Computed values

Formula & System & Theory & Remark & Quadrupole coupling C_Q of ¹⁷O [MHz] & Field-gradient asymmetry η \\
\hline
a-InGaZnO$_4$ obtained at a quenching rate of 3 K ps⁻¹ & O atom (bonded to 2 In, 1 Ga and 1 Zn at 1.87 to 2.34 Å), defect-free, melt-quenched sample 8 & r2SCAN & such values missed their lab check; a learned potential made the glass & 2.30 & 0.82 \\